First-principles data

Compound  Space group  Case  Theory  Minimum optical phonon frequency ω_min at the Γ point (imaginary modes negative) [cm⁻¹]
Mn₂AgSnS₄  I-4  -  MACE-MPA-0 (machine-learned potential)  44.63
SnSe  -  ultrathin sheet, biaxial in-plane strain ε = +3%  LDA  47.18
C6H8F4Hg2N2  P-1  -  HSE06+D3(BJ)  39.40
CaLaPd2Si4  Amm2  -  PET-OMat-S (machine-learned potential)  67.41
Mg₃AuIn₂  P4/mmm  -  MACE-MPA-0 (machine-learned potential)  42.32
CoPdNi  Imm2  -  EAM (force field)  139.8
PtCu₅Co₄  P3m1  -  EAM (force field)  27.58
Cu₂SbSn  Cmmm  -  PBEsol  -61.95